Calculated properties

Q: What does r2SCAN+D3(BJ) give for neutral Sn on the Ge site (site 7 of 9) in Sn5Ge9Si2 (space group Cm, monoclinic) (48-atom supercell, referenced to the pure elements)?
A: The formation energy E_f is -0.02 eV.

Q: What does DFT-HSE06 give for neutral Zn on the Ga site in Ti-Rh-Zn-Ga compound TiRh4Zn2Ga (space group P4/mmm, tetragonal) (32-atom supercell, referenced to the pure elements) (remark: doubtful: it includes the strain energy of another functional's geometry)?
A: The formation energy E_f is 0.92 eV.

Q: What does DFT-PBEsol give for a neutral Ge vacancy (site 2 of 2) in strontium digermanide (space group R-3m, rhombohedral) (24-atom cell, Ge-rich growth conditions) (remark: doubtful)?
A: The formation energy E_f is 1.03 eV.

Task: estimate the DFT-r2SCAN result for a neutral Al vacancy (site 1 of 2) in indium aluminum nitride (In3AlN4) (space group Pm, monoclinic) (32-atom supercell, referenced to the pure elements).
Answer: formation energy E_f 8.93 eV